crystal; symmetry; case; method; remark; result
(10-10)-oriented BaZn surface; P63/mmc, hexagonal; t_film = 12.0 Å; r2SCAN+SOC; doubtful: it includes the strain energy of another functional's geometry; γ_surf 0.59 J m⁻²
(001)-oriented Ti5Ni6Al surface; Immm, orthorhombic; t_film = 17.9 Å; vdW-DF2; -; work function φ 4.25 eV
(001)-oriented LaNiGe2 surface; Cmcm, orthorhombic; t_film = 8.4 Å; HSE06; -; work function φ 3.91 eV
K4ZnSb2; R-3m; (11-20) surface, 5.9 Å film; HSE06; -; calculated band gap Eg 1.23 eV
(100)-oriented Ca2MgPd2 surface; Immm, orthorhombic; t_film = 6.5 Å; r2SCAN; -; work function φ 3.44 eV
Ga7As3Sb4; Cm, monoclinic; neutral Sb on the Ga site (SbGa) (site 4 of 7), 42-atom supercell, elemental reference states; LDA; doubtful: it includes the strain energy of another functional's geometry; defect formation energy 1.48 eV
D022 TaPd3; I4/mmm, tetragonal; Re on the Pd site (RePd) (site 2 of 2), 3.7% Re substitution; r2SCAN-L; -; density of electronic states g(E) within roughly 0.4 eV on either side of the Fermi level 0.499 states/eV per atom
Co2AgCu; R3m, rhombohedral; -; HSE12s; -; magnetic moment 0.99 Bohr magnetons per atom